DFT results

* KLaSn2O6 (space group P4/mmm): PBE mean atomic volume 13.8 Å³ per atom
* NaLiMg2F6 (space group Amm2), -2% biaxial strain in the (100) plane: PBEsol mean atomic volume 10.1 Å³ per atom
* CoNiSi4 (space group R-3m), under uniaxial strain of +1% in the [11-20] direction: MACE-MPA-0 (machine-learned potential) mean atomic volume 13.2 Å³ per atom
* Pb2TiNbSe6 (space group P-3m1): PBEsol mean atomic volume 23.9 Å³ per atom